Simulation summary

Formula  Theory  Remark  Result
Mg0.25Zn0.75O/Mg0.125Cd0.125Zn0.75O on GaN(10−10)  HSE06 + spin-orbit coupling  -  conduction band lineup (Mg0.125Cd0.125Zn0.75O measured from Mg0.25Zn0.75O) -0.434 eV; calculated E_g(Mg0.25Zn0.75O) 3.029 eV; calculated E_g(Mg0.125Cd0.125Zn0.75O) 2.411 eV
F-43m ZnS(110) on Cmcm Gd3NbO7(100)  r2SCAN+rVV10  -  W_sep 1.19 J/m^2; minimum interfacial distance 1.89 Å; interface dipole 2.45 eV
CaSe (100) (Fm-3m) covered by TiN (100) (Fm-3m)  r2SCAN+rVV10  -  minimum interfacial distance 3.04 Å; interface dipole 0.38 eV
MgSSe (Se fraction 0.875)–InAsP (P fraction 0.4375) heterointerface, coherently strained to (110)-oriented CdS0.4375Se0.5625  HSE06 + spin-orbit coupling  -  valence band lineup (MgS0.125Se0.875 measured from InAs0.5625P0.4375) -1.631 eV; calculated E_g(MgS0.125Se0.875) 3.378 eV; calculated E_g(InAs0.5625P0.4375) 0.727 eV
Zn0.3125Cd0.6875S/GaAs0.9375Sb0.0625 on GaAs(110)  HSE06 + spin-orbit coupling  this method failed a lab check: barrier for electrons  conduction band lineup (GaAs0.9375Sb0.0625 measured from Zn0.3125Cd0.6875S) 0.354 eV
Y2C on AlN(000-1)  r²SCAN  -  γ_int -0.07 J/m^2
Ni(111) on NbN(110) (rock salt structure)  r2SCAN+rVV10  -  equilibrium interface separation d_eq 2.09 Å
Al0.6875Ga0.3125P/GaAs on AlAs0.4375P0.5625(001)  HSE06 + spin-orbit coupling  -  conduction band lineup (GaAs measured from Al0.6875Ga0.3125P) 0.288 eV; valence band lineup (Al0.6875Ga0.3125P measured from GaAs) -0.929 eV; calculated E_g(Al0.6875Ga0.3125P) 2.041 eV; calculated E_g(GaAs) 1.400 eV
MoS2 (0001) (R3m) covered by PbTiO3 (100) (P4mm)  r2SCAN+rVV10  -  W_sep 0.51 J/m^2; minimum interfacial distance 2.84 Å; interface dipole 0.25 eV
BeO (0001)A (P63mc) covered by Ta2C (0001) (P-3m1)  r2SCAN+rVV10  -  minimum interfacial distance 2.13 Å; interface dipole 0.62 eV
ZnTe (110) (F-43m)/CdZnTe2 (112) (P-4m2) [zincblende (110)] interface  r2SCAN+rVV10 with HSE06 band edges  not checked against measurements  valence band lineup (ZnTe measured from CdZnTe2) 0.00 eV; conduction band lineup (ZnTe measured from CdZnTe2) 0.51 eV
SnO2 (110) (P42/mnm) covered by GaN (110) (F-43m)  r2SCAN+rVV10  -  W_sep 1.09 J/m^2; minimum interfacial distance 1.92 Å; interface dipole -0.26 eV
CuInSe2 (110) (I-42d)/AlGaAs2 (112) (P-4m2) [zincblende (110)] interface, coincidence cell 2  r2SCAN+rVV10  not checked against measurements  valence band lineup (CuInSe2 measured from AlGaAs2) 0.32 eV; conduction band lineup (CuInSe2 measured from AlGaAs2) -1.04 eV
PdTe2 (0001) (P-3m1) covered by Ni3Se2 (10-11) (R32)  r2SCAN+rVV10  -  W_sep 0.74 J/m^2; minimum interfacial distance 2.55 Å; contact potential difference (CPD) -0.24 eV
ZrNi2Ga/6H-SiC (000-1) Schottky junction  r2SCAN with HSE06 band edges  this method failed its lab check  Schottky barrier to the conduction band 0.86 eV; Schottky barrier to the valence band 2.05 eV
Mg3La/Ga2AsP (001) Schottky junction  r2SCAN with HSE06 band edges  this method failed its lab check  Schottky barrier to the conduction band 0.82 eV; Schottky barrier to the valence band 0.99 eV